Calculated properties

Formula	Space group	Case	Method	Excess relaxation volume of the pair over the two separated defects combined [Å³]	Greatest distance moved by a host atom [angstrom]	net Bader charge of chlorine [e]	Nearest Cl–Cu separation [angstrom]	Cl off-site displacement [angstrom]	net Bader charge of fluorine [e]
Cu	Fm3̄m, no. 225	Cl_Cu–F_Cu defect pair, 108-site supercell, 4.86 Å apart, on lattice sites 4.37 Å apart, sharing no host neighbours	r²SCAN	0.3	0.10	-0.61	2.50	0.18	-0.75